TiTaMoRu (space group P4mm)
functional: GGA-PBEsol
lowest optical phonon at the zone centre (negative if imaginary): 120.1 cm⁻¹
resistivity from phonons at 300 K (in the basal plane): 11.14 μΩ cm
resistivity from phonons at 300 K (along c): 15.38 μΩ cm
electron-phonon coupling constant λ: 0.414
electrons' mean free path at 300 K: 8.340 nm

orthorhombic Cu$_{6}$SnWSe$_{4}$S$_{4}$ (space group Imm2), +2.4% biaxial strain in the (010) plane, other dimensions held
functional: r2SCAN meta-GGA
lowest optical phonon at the zone centre (negative if imaginary): 51.97 cm⁻¹

orthorhombic AgTlTe (space group Pnma), +1.6% biaxial strain in the (001) plane
functional: GGA-PBEsol
lowest optical phonon at the zone centre (negative if imaginary): 22.53 cm⁻¹

trigonal Cd$_{2}$OS (space group P3m1), at 1.5 GPa
functional: r2SCAN meta-GGA
lowest optical phonon at the zone centre (negative if imaginary): 38.68 cm⁻¹

anatase (TiO$_{2}$), +4.5% shear strain between [001] and [100]
functional: r2SCAN meta-GGA
remark: doubtful: the differences between the cells may be largely numerical noise or rounding
lowest optical phonon at the zone centre (negative if imaginary): 137.1 cm⁻¹

tetragonal AuCu$_{2}$In (space group P4/mmm)
functional: PET-MAD-S 1.6 (machine-learned potential)
lowest optical phonon at the zone centre (negative if imaginary): 74.78 cm⁻¹

cubic TaNiSi (space group F-43m)
functional: vdW-DF3-opt1
lowest optical phonon at the zone centre (negative if imaginary): 234.0 cm⁻¹

LiFeCl4 (space group I-4)
functional: HISS
remark: doubtful: it relaxed to a cell whose proportions differ from the given one's by over 8%
lowest optical phonon at the zone centre (negative if imaginary): 45.19 cm⁻¹

In$_{2}$CaBaAsP (space group C2/m)
functional: GGA-PBEsol
lowest optical phonon at the zone centre (negative if imaginary): 46.26 cm⁻¹

SC16 GaAs, +0.75% biaxial strain in the (111) plane
functional: CHGNet 0.3.0+D3(BJ) (machine-learned potential)
lowest optical phonon at the zone centre (negative if imaginary): 46.96 cm⁻¹

monoclinic Sr$_{2}$AgAuO$_{4}$ (space group C2/m)
functional: PET-OMat-S (machine-learned potential)
lowest optical phonon at the zone centre (negative if imaginary): 51.72 cm⁻¹

Ca2Cu2BiAs (space group P-6m2)
functional: PET-OMAD-S (machine-learned potential)
lowest optical phonon at the zone centre (negative if imaginary): -32.83 cm⁻¹

hexagonal LuHAt$_{2}$ (space group P6$_{3}$/mmc), at 4 GPa
functional: HSE06+D3
lowest optical phonon at the zone centre (negative if imaginary): 19.27 cm⁻¹

Ag5Cu3 (space group P4/mmm), +0.75% uniaxial strain along [110]
functional: r2SCAN meta-GGA
lowest optical phonon at the zone centre (negative if imaginary): 49.70 cm⁻¹

orthorhombic In$_{2}$Ga$_{3}$Sb$_{2}$As$_{3}$ (space group Imm2)
functional: GGA-PBEsol
lowest optical phonon at the zone centre (negative if imaginary): 36.07 cm⁻¹

orthorhombic Na$_{2}$ZnSiS$_{2}$Se$_{2}$ (space group Fmm2), -1.2% biaxial strain in the (010) plane
functional: r2SCAN meta-GGA
lowest optical phonon at the zone centre (negative if imaginary): 65.32 cm⁻¹
mean electronic relative permittivity: 4.330
long-wavelength refractive index (mean over directions): 2.081